Calculated properties

| crystal | system | method | remark | molecular adsorption energy (negative if bound) [eV] |
|---|---|---|---|---|
| bare W(110) | tetrakis(dimethylamido)hafnium adsorbed on a full inhibitor layer of pyrrole (bound by pyrrole → C4H4N* + ½ H2; 4.7 per nm²), 1.48 nm² cell | r2SCAN+rVV10 | not checked against measurements | -1.12 |
| amorphous SiO2 with 4.1 OH per nm² | MoO2Cl2 adsorbed on a full inhibitor layer of (3-aminopropyl)triethoxysilane (bound by APTES + H* → SiC7H18NO2* + C2H6O; 1.4 per nm²), 1.45 nm² cell | rev-vdW-DF2//r2SCAN+rVV10 | not checked against measurements; one patch of a glass that a learned potential made; the slab has a lower form | -0.85 |
| pristine TiN(100) | SiH2I2 adsorbed on a full inhibitor layer of aniline (bound by aniline → C6H6N* + ½ H2; 4.5 per nm²), less one molecule per cell,, 1.78 nm² periodic slab model | r2SCAN+rVV10 | not checked against measurements | -0.77 |
| a-Si3N4 with 4.3 NH2/nm² and 4.3 NH/nm² | MoO2Cl2 adsorbed on a full inhibitor layer of CF3COOH (bound by CF3COOH + NH2* → C2O2F3* + NH3; 3.4 per nm²), 1.16 nm² periodic slab model | rev-vdW-DF2//r2SCAN+rVV10 | not checked against measurements; one patch of a glass that a learned potential made; the slab has a lower form | -0.54 |
| bare Ru(0001) surface | tetrakis(dimethylamido)hafnium adsorbed on a full inhibitor layer of N,N-dimethylaniline (bound by PhNMe2 → C8H10N* + ½ H2; 1.9 per nm²), less one molecule per cell,, 1.57 nm² periodic slab model | rev-vdW-DF2//r2SCAN+rVV10 | not checked against measurements | -1.85 |